Computed values

PET-MAD-S 1.6 (machine-learned potential) gives CaGe2P2 [R-3m] an atomic volume of 21 Å³/atom.
r2SCAN meta-GGA predicts that CrAlF6 [P4/mmm] (ferromagnetic alignment) has an atomic volume of 13 Å³/atom.
DFT (PBEsol) gives ZrNb2Pt [Ama2] an average DOS within approximately ±0.2 eV of the Fermi level of 0.676 states/eV per atom.
r2SCAN+SOC predicts that PtPdCuGa [P4mm] has a computed band gap of 0.0 eV.
r2SCAN meta-GGA gives LiLu2NbO6 [P21/c] ((010) plane strained biaxially by +1.6%) a conduction-band effective mass of 1.45 mₑ.
r2SCAN meta-GGA predicts that Cd4Hf3SnO12 [P-1] (-3% uniaxial strain along [001]) has a first-shell O bond distance (max.) of 2.434 angstrom and a mean lateral strain ε_lat of 0.780 %.
DFT (PBEsol) predicts that Al4PAsSb2 [Amm2] (external pressure of 1 GPa) has an isotropic shear modulus μ (Hill approximation) of 34.46 GPa, an E_VRH of 88.56 GPa, a ν (Hill average) of 0.285, a polycrystalline P-wave velocity of 5.483 km/s and an isotropic aggregate V_S of 3.006 km/s.
DFT (PBEsol) predicts that Ga3B2SbN3As3 [P31m] has a formation energy per atom of 0.0 eV per atom.
r2SCAN+D3(BJ) gives ZrPt3S8 [P-3m1] a formation energy per atom of -0.8 eV per atom.
DFT (PBEsol) predicts that RbKPb2As2 [P3m1] has a Debye characteristic temperature from elastic data of 156.2 K.
DFT-LDA gives HfMoNb [P4/nmm] a computed band gap of 0.0 eV.
r2SCAN meta-GGA predicts that a sheet of CrPS4 has a largest on-site spin moment of 2.948 μB.
r2SCAN meta-GGA predicts that Al7N2P3As2 [R3m] has an atomic volume of 18 Å³/atom.
r2SCAN+D3(BJ) gives C5H5ClIN [P21/m] (remark: doubtful) a hole effective mass (harmonic mean over directions) of 3.347 mₑ.
HSEsol gives Pb4CdS2Te3 [Cm] a computed min. direct gap of 1.096 eV.
In experiments on unstrained Se0.5Te0.5 (alloy, P3121), the optical gap is 0.75 eV (approximate, nominal composition, optical absorption). HSE06+D3 gives TeSe [P1] (+1% axial strain in the [100] direction) a computed band gap of 1.4 eV.